Calculated properties

Crystal & Space group & Theory & Atomic volume [Å³ per atom] \\
\hline
TiV$_2$Co$_9$ & P-3m1 & DFT (r2SCAN) & 11.1 \\
Ag2InSbO6 & Cccm & r2SCAN+rVV10 & 12.8 \\
SrCaSc$_2$O$_5$ & P2$_1$ & DFT (r2SCAN) & 13.0 \\
Ta3CoB4 & Pmmm & DFT (r2SCAN) & 10.3 \\
MnCo$_2$Cu$_2$Be$_2$Ga & P4/mmm & DFT (r2SCAN) & 10.8 \\
Nb4BN2 & Cmcm & DFT (r2SCAN) & 12.2 \\
Ga2NbO5 & P-1 & DFT (r2SCAN) & 10.8 \\
Nb$_5$MoSb$_2$ & I4/mcm & DFT (r2SCAN) & 18.7 \\